- Sb<sub>3</sub>Se<sub>4</sub> (R-3m): r2SCAN+D3(BJ) a-axis length 4.191 Å, c 37.41 Å
- ZnGaAlSe3Te (P1), neutral Se vacancy (site 1 of 3), 35-atom cell, from the pure elements: DFT-r2SCAN formation enthalpy 3.10 eV
- CaC2 (P42/mnm): DFT-HSE06 computed electronic band gap 3.25 eV
- RbInP (C2/m), (010)-oriented surface, t<sub>film</sub> = 8.3 Å: optPBE-vdW (remark: doubtful: it includes the strain energy of another functional's geometry) surface energy 0.54 J/m^2
- CaAlSi (I4<sub>1</sub>md), (100)-oriented surface, t<sub>film</sub> = 8.4 Å: DFT-r2SCAN electronic DOS in a window of about ±0.2 eV centered on the Fermi energy 0.449 states/eV per atom
- HfZrVN<sub>3</sub> (Imm2), (010)-oriented surface, t<sub>film</sub> = 4.4 Å: DFT-HSE06 (remark: doubtful: it includes the strain energy of another functional's geometry) surface energy 1.53 J/m^2
- SiGe (P-4m2), point defect Bi<sub>Ge</sub> (next to 4 Si), 1 in every 32 substituted: SOGGA (remark: doubtful: it includes the strain energy of another functional's geometry) energy of substitution 1.35 eV
- CrGe<sub>2</sub>F<sub>6</sub> (P-1), 2D form, 1-layer slab: DFT-HSE06 ionization potential (IP) 5.45 eV